{"compound": "MgHfF6", "space_group": "Fm-3m", "system": "(100) surface, ending in half a plane of F over MgHfF4, from the bulk band edges", "method": "r²SCAN", "ionization energy [eV]": 10.8}
{"compound": "Hf3TiN4 (hafnium titanium nitride)", "space_group": "No. 166", "system": "(01-18) face, terminated by Hf3TiN4 over Hf3TiN4", "method": "r²SCAN", "outward displacement of the outermost Hf atoms relative to the slab centre [Å]": -0.09, "outward displacement of the outermost Ti atoms relative to the slab centre [Å]": -0.22}
{"compound": "chalcopyrite ZnSiAs2(001) surface", "system": "terminated by a half layer of As over ZnSi", "method": "r²SCAN", "surface formation energy [J m-2]": 1.0}
{"compound": "ordered inverse spinel TiZn2O4", "lab value": "TiZn2O4 (spinel, Fd-3m): density 5.32 g/cm³ (X-ray density)", "method": "r²SCAN", "ΔE_hull [meV per atom]": 13, "cohesive energy [eV per atom]": 5.07, "theoretical density [g/cm^3]": 5.34}
{"compound": "Zn4P6N12S", "space_group": "I-43m", "system": "Zn vacancy", "method": "r2SCAN with HSE06 band edges", "E_ZPL (electron capture, initial charge -1) [eV]": 3.88, "relaxation energy for electron capture in charge state -1 [eV]": 0.68, "⟨ħω⟩ (e⁻ capture, initial q = -1) [meV]": 48, "Huang–Rhys factor S (lower bound, electron capture, q = -1)": 14.0, "classical energy barrier to non-radiative electron capture by the defect in charge state -1 [eV]": 3.78, "emission maximum assuming radiative electron capture by a center of charge -1 [eV]": 3.20}
{"compound": "polar orthorhombic HfO2", "system": "interstitial Zr (Zr_i) diffusion, q=+4", "method": "r²SCAN", "remark": "r2SCAN's barrier changed by +0.48 eV from the smaller supercell to the larger, so it may not be converged in the cell's size", "ΔE_m ([0 0 1] direction) [eV]": 2.69, "upper bound on the migration barrier in the (0 1 0) plane [eV]": 3.06, "migration barrier ΔE_m in all three dimensions (upper limit) [eV]": 3.15}
{"compound": "norsethite BaMgC2O6", "space_group": "No. 167", "system": "Cl_O", "method": "r2SCAN with HSE06 band edges", "remark": "further charges may be stable", "unpaired electron number in the q = +1 state": 0.00, "unpaired electron number in the q = 0 state": 1, "unpaired electron number in the q = -1 state": 0.00}
{"compound": "GeSb4Te6S(0001) surface", "space_group": "No. 164", "system": "terminated by Te over Sb and Te, from the bulk band edges", "method": "HSE", "ionization energy [eV]": 4.7}
{"compound": "half-Heusler IrTiSb(110) surface", "system": "terminated by IrTiSb over IrTiSb, from the bulk band edges", "method": "HSE", "EA [eV]": 3.0}
{"compound": "GaS (gallium sulfide)", "space_group": "No. 166", "system": "O_S, in the growth that favours it most", "method": "r2SCAN+rVV10 with HSE06 band edges", "defect formation energy E^f for a mid-gap Fermi level [eV]": 0.71}
{"compound": "TeOF2", "space_group": "No. 4", "system": "F_i", "method": "HSE", "transition level ε(+/-) measured from the VBM [eV]": 2.26, "transition level ε(+/-) measured down from the CBM [eV]": 3.44}
{"compound": "zinc-blende GaAs(110) surface", "space_group": "No. 216", "system": "terminated by GaAs over GaAs", "method": "r²SCAN", "scalar surface stress ½ Tr f (positive if tensile) [N/m]": 0.6}
{"compound": "Cu4P3Se4(101) surface", "space_group": "No. 2", "system": "terminated by CuSe over P", "method": "r²SCAN", "electron work function [eV]": 5.1}
{"compound": "Sr2AlNbO6", "space_group": "Fm-3m", "system": "N on O's site", "method": "HSE", "transition level ε(+/0) measured from the VBM [eV]": 1.22, "transition level ε(+/0) measured down from the CBM [eV]": 3.30, "transition level ε(0/-) measured from the VBM [eV]": 1.46, "transition level ε(0/-) measured down from the CBM [eV]": 3.05}
{"compound": "bixbyite In2O3", "space_group": "Ia-3", "system": "Si on In's site next to interstitial H", "method": "HSE", "pair binding energy (Fermi level at the host's own trapped hole's level, positive = bound) [eV]": 0.30, "pair binding energy (E_F at midgap, positive = bound) [eV]": 0.30, "pair binding energy (E_F at the CBM, positive = bound) [eV]": 0.30, "pair binding energy (neutral pair from neutral constituents, positive = bound) [eV]": 0.30}
{"compound": "Ti5RhSb2 (titanium rhodium antimonide)", "space_group": "No. 140", "system": "(101) face, terminated by Ti over Sb", "method": "r²SCAN", "scalar surface stress ½ Tr f (positive if tensile) [N/m]": 1.1}
{"compound": "KSn2Br5 (potassium tin bromide)", "space_group": "No. 140", "system": "(001) face, terminated by a half layer of K over 2 Br, from the bulk band edges", "method": "r2SCAN+rVV10", "EA [eV]": 2.8}
{"compound": "Ti8CN4(10-11) surface", "space_group": "No. 166", "system": "terminated by 2 N over 4 Ti", "method": "r²SCAN", "electron work function [eV]": 5.2}
{"compound": "Ca2NBr", "space_group": "No. 166", "method": "r²SCAN", "ΔH_f [eV per atom]": -1.6}
{"compound": "Ca0.75Y0.25VO3", "space_group": "No. 62", "system": "disordered solid solution", "method": "r2SCAN+U", "average Ca–O nearest-neighbor distance [Å]": 2.49, "average Y–O nearest-neighbor distance [Å]": 2.42}
{"compound": "Ni2Mn3O8 (nickel manganese oxide)", "space_group": "No. 12", "system": "(31-1) face, terminated by O over MnO2", "method": "r2SCAN+U", "filled surface-state position with respect to the VB maximum [eV]": 0.34, "unoccupied surface-state depth (E_c − E_ss) [eV]": 0.29, "scalar surface stress ½ Tr f (positive if tensile) [N/m]": 0.7}
{"compound": "SrGa4O7 (strontium gallium oxide)", "space_group": "No. 15", "system": "Sr diffusion via vacancies, ion charge: 2, path: the easiest", "method": "HSE06 on a learned potential's paths", "migration energy [eV]": 3.49}
{"compound": "K2Nd(NO3)5·2H2O(010) surface", "space_group": "No. 43", "system": "terminated by H (out of KOH) over H, O, KO (out of KOH), N, 2 O, O, O, O, O, N, NdNO, N, O, O, O, O, 2 O, N, KOH, H, O, O, H, KOH and N, from the bulk band edges", "method": "HSE", "remark": "4f levels left out", "ionization energy [eV]": 7.1}
{"compound": "SrAu2O4 (strontium gold oxide)", "space_group": "No. 88", "system": "(121) face, terminated by a half layer of Au over O, from the bulk band edges", "method": "HSE", "ionization energy [eV]": 6.8}